Calculated properties

With hybrid DFT (HSE06), we obtain for LaPtCu4 [F-43m] a Poisson's ratio (Hill) of 0.348, a longitudinal wave velocity of the polycrystalline aggregate of 3.949 km s⁻¹, a transverse elastic wave velocity in the polycrystal of 1.909 km s⁻¹ and a Debye temperature from elastic constants of 255.3 K.

Calculations on antiperovskite Mg3NBi with DFT (r2SCAN) yield a Poisson's ratio (Hill) of 0.196, a longitudinal wave velocity of the polycrystalline aggregate of 5.332 km s⁻¹, a transverse elastic wave velocity in the polycrystal of 3.278 km s⁻¹ and a Debye temperature from elastic constants of 419.8 K.